Simulation summary

* Al3YTe4 (I422): r²SCAN volume 27.7 Å³/atom
* Mn2Na2AsSb (P4mm), +1.2% [110] uniaxial strain: GGA-PBEsol volume 21.1 Å³/atom